Computed values

| crystal | symmetry | functional | result |
|---|---|---|---|
| BaCaAl4 | P-3m1 | r²SCAN | Ba 5d partial density of states at the Fermi level per eV per Ba atom 0.52; Ca 3d partial density of states at the Fermi level per eV per Ca atom 0.42; Al 3p partial density of states at the Fermi level per eV per Al atom 0.38 |
| La2Ir4BiSb3 | P-4m2 | r²SCAN | Sb 5p partial density of states at the Fermi level per eV per Sb atom 0.33 |
| tetragonal CaHf2Ir3 | P4/mmm | r²SCAN | Ca 3d partial density of states at the Fermi level per eV per Ca atom 0.22; Hf 5d partial density of states at the Fermi level per eV per Hf atom 0.30; Ir 5d partial density of states at the Fermi level per eV per Ir atom 0.40 |
| monoclinic Na3CeTh2Te6 | C2/m | r²SCAN+rVV10 | Ce 5d partial density of states at the Fermi level per eV per Ce atom 1.15; Ce 4f partial density of states at the Fermi level per eV per Ce atom 1.93; Th 6d partial density of states at the Fermi level per eV per Th atom 1.69; Th 5f partial density of states at the Fermi level per eV per Th atom 0.42; Te 5s partial density of states at the Fermi level per eV per Te atom 0.005; Te 5p partial density of states at the Fermi level per eV per Te atom 0.11 |
| rhombohedral Ti2FeRhSb2 | R3m | r²SCAN | Ti 3d partial density of states at the Fermi level per eV per Ti atom 0.41; Fe 3d partial density of states at the Fermi level per eV per Fe atom 0.79; Rh 4d partial density of states at the Fermi level per eV per Rh atom 0.077; Sb 5s partial density of states at the Fermi level per eV per Sb atom 0.005; Sb 5p partial density of states at the Fermi level per eV per Sb atom 0.089 |
| monoclinic La8CoRh2Pt | P2/m | r²SCAN | La 5d partial density of states at the Fermi level per eV per La atom 0.83; La 4f partial density of states at the Fermi level per eV per La atom 0.076; Co 3d partial density of states at the Fermi level per eV per Co atom 0.24; Rh 4d partial density of states at the Fermi level per eV per Rh atom 0.13; Pt 5d partial density of states at the Fermi level per eV per Pt atom 0.073 |
| trigonal AgAl2 | P-3m1 | r²SCAN | Ag 4d partial density of states at the Fermi level per eV per Ag atom 0.043; Al 3p partial density of states at the Fermi level per eV per Al atom 0.19 |
| La6As2P3Te | C2/m | r²SCAN+rVV10 | Te 5p partial density of states at the Fermi level per eV per Te atom 0.044 |